First-principles data

Crystal	Space group	System	Theory	Remark	E_form [eV]
SrCaSTe	R3m	neutral Sr-on-Ca antisite, 28-atom cell, from the pure elements	MACE-MPA-0+D3(BJ) (machine-learned potential)	-	0.00
Ti4InAlN2	P-6m2	neutral Ti vacancy (site 1 of 2), 32-atom cell, from the pure elements	SevenNet-0 (machine-learned potential)	-	3.31
LaPd2Ga3	P6/mmm	neutral gallium vacancy, 36 atoms per supercell, pure elements as reference	DFT-PBEsol	-	1.63
Al3As2Sb	I-4m2	neutral aluminum antisite on the antimony site, 54 atoms per supercell, pure elements as reference	SevenNet-l3i5 (machine-learned potential)	-	1.60
LuScNi2Sb2	R3m	neutral nickel vacancy (next to 3 Lu, 4 Sb and 1 Sc), 24 atoms per supercell, pure elements as reference	MACE-MPA-0 (machine-learned potential)	-	0.85
ScVSi2S2	P4mm	neutral silicon antisite on the vanadium site, 24 atoms per supercell, pure elements as reference	DFT-PBEsol	doubtful: it includes the strain energy of another functional's geometry	2.19
Pt2Si	P31m	neutral silicon vacancy (9-fold site), in the platinum-rich limit, using a cell of 27 atoms	PET-MAD-S 1.6 (machine-learned potential)	-	0.33
hexagonal GeSb4Te7	P-3m1	neutral Ge-on-Te antisite (site 4 of 4), 36-atom cell, from the pure elements	rev-vdW-DF2	-	1.51
Ag2In3	P-3m1	neutral silver vacancy, in the indium-rich limit, using a cell of 30 atoms	SevenNet-l3i5 (machine-learned potential)	-	-0.01
2H-WS2	P63/mmc	neutral tungsten vacancy, in the tungsten-rich limit, using a cell of 24 atoms	DFT-r2SCAN	doubtful: it includes the strain energy of another functional's geometry	6.53
W3MoS8	Imm2	neutral S-on-W antisite (site 2 of 2), 24-atom cell, from the pure elements	PET-OMAD-S+D3(BJ) (machine-learned potential)	-	5.22
InGa2N3	P3m1	neutral nitrogen vacancy (site 3 of 6), 36 atoms per supercell, pure elements as reference	PET-OMat-S (machine-learned potential)	-	0.83
ordered In0.5Ga0.5As	P3m1	neutral indium antisite on the arsenic site (next to 3 Ga and 1 In), 36 atoms per supercell, pure elements as reference	PBE+D3	doubtful: it includes the strain energy of another functional's geometry	1.99
ordered Ga0.2Al0.8As	Cm	neutral interstitial hydrogen atom, 30 atoms per supercell, pure elements as reference	PBE+D3	doubtful: it includes the strain energy of another functional's geometry	1.64
ordered In0.5Ga0.5N	P3m1	neutral indium antisite on the gallium site (site 1 of 4), 48 atoms per supercell, pure elements as reference	PET-MAD-S 1.6+D3(BJ) (machine-learned potential)	-	0.81
La4BiSb3	Pm-3m	neutral lanthanum vacancy (next to 2 Bi and 4 Sb), 32 atoms per supercell, pure elements as reference	PET-MAD-S 1.6 (machine-learned potential)	-	5.13
ordered Ta0.5Nb0.5C	R-3m	neutral interstitial hydrogen atom, 28 atoms per supercell, pure elements as reference	DFT-PBE	doubtful: it includes the strain energy of another functional's geometry	1.91
GeSi2	C2/m	neutral interstitial hydrogen atom, in the germanium-rich limit, using a cell of 36 atoms	PW91	doubtful: it includes the strain energy of another functional's geometry	1.44
ZnGeN2	R3m	neutral native nitrogen interstitial, 28 atoms per supercell, pure elements as reference	DFT-PBEsol	-	3.20
HfNbSnS6	P3m1	neutral hafnium vacancy, 36 atoms per supercell, pure elements as reference	DFT-r2SCAN	doubtful: it includes the strain energy of another functional's geometry	9.60
ordered GaP0.75As0.25	P-4m2	neutral native phosphorus interstitial, 32 atoms per supercell, pure elements as reference	DFT-PBE	doubtful	3.35
tetragonal AgInSe2	-	neutral indium vacancy, 32 atoms per supercell, pure elements as reference	PET-OMat-S (machine-learned potential)	-	3.41
LuThAl6	P-6m2	neutral He interstitial, 24-atom cell, from the pure elements	DFT-r2SCAN	-	3.10
TiNbSi4	Amm2	neutral niobium antisite on the silicon site (site 4 of 4), 30 atoms per supercell, pure elements as reference	PET-OMAD-S (machine-learned potential)	-	1.60
nevskite (BiSe)	P-3m1	neutral selenium vacancy (site 3 of 3), in the bismuth-rich limit, using a cell of 36 atoms	SevenNet-l3i5+D3(BJ) (machine-learned potential)	-	1.08
WPtS3Te	P3m1	neutral sulfur antisite on the platinum site, 24 atoms per supercell, pure elements as reference	rev-vdW-DF2	-	0.71
ordered Sn0.2Ge0.8Se0.4Te0.6	Cm	neutral interstitial hydrogen atom, 30 atoms per supercell, pure elements as reference	WC	doubtful: it includes the strain energy of another functional's geometry	1.36
SrS2	I4/mcm	neutral S interstitial, 24-atom cell, S-rich	DFT-PBEsol	-	1.53
ordered Zr0.25Ti0.75N	Pm-3m	neutral nitrogen vacancy (next to 6 Ti), 32 atoms per supercell, pure elements as reference	MACE-MPA-0 (machine-learned potential)	-	2.16
CuAl5	Cmmm	neutral aluminum vacancy (site 3 of 3), in the aluminum-rich limit, using a cell of 36 atoms	rev-vdW-DF2	doubtful: it includes the strain energy of another functional's geometry	0.53
KSbP2S7	C2	neutral sulfur vacancy (site 1 of 4), 33 atoms per supercell, pure elements as reference	r²SCAN+rVV10	doubtful: it includes the strain energy of another functional's geometry	0.64
YNbO4	P2/c	neutral niobium vacancy, 24 atoms per supercell, pure elements as reference	DFT-PBEsol	-	17.20